DFT results

According to optB88-vdW, a substitutional Ta impurity at the Nb site in NbPt2Si3 [Pmc2_1, no. 26] (1 in 4) has an electronic DOS in a window of about ±0.4 eV centered on the Fermi energy of 0.306 states/eV per atom. At the PBEsol+D3(BJ) level, the (11-20) facet of ordered AlAs0.5Sb0.5 [R3m, no. 160] (4.2 Å film) shows an IP of 5.4 eV. At the r2SCAN+D3(BJ) level, the (100) facet of LiBeAs [P4/nmm, no. 129] (7.5 Å film) shows an IP of 4.3 eV. According to DFT (LDA), the (11-20) surface of GaAl2As3 [P3m1] (6.0 Å film) (remark: doubtful: it includes the strain energy of another functional's geometry) has an E_surf of 0.9 J m-2. At the SevenNet-0+D3(BJ) (machine-learned potential) level, a nanosheet of BiSbSe2Te [R3m, no. 160] (2 layers) shows a cleaving energy of 0.5 J m-2. At the HSEsol level, a neutral vacant Pd site in a sheet of PdS2 (24-atom cell) shows a theoretical largest gap near EF of 1.335 eV and a theoretical gap between the highest occupied and lowest unoccupied levels of 0.201 eV. At the DFT-r2SCAN level, the (0001) surface of hexagonal WSi2 [P6222] (4.4 Å film) shows an E_surf of 2.2 J m-2. According to DFT (LDA), wolframite-type ScTaO4 has a shortest interatomic distance of 1.889 Å. According to GLLB-SC, the (0001) surface of β-Si3N4 [P63/m] (5.9 Å film) has a theoretical VBM–CBM gap of 4.7 eV. In experiments on bulk Si3N4 (amorphous), the band gap is 5.0 eV (stoichiometric). According to PET-OMAD-S (machine-learned potential), a neutral vacant B site (site 1 of 2) in Li4Pt3Pd3B2 [P2_1, no. 4] (24-atom cell, from the pure elements) has a defect formation enthalpy ΔHf of 1.1 eV. According to MACE-MPA-0+D3(BJ) (machine-learned potential), Mg6SiSnGe [Imm2, no. 44] has a bulk modulus B0 of 57 GPa. At the WC level, the (001) facet of In2WO6 [P4_2/mnm, no. 136] (14.5 Å film) shows a CBM depth below vacuum of 3.5 eV.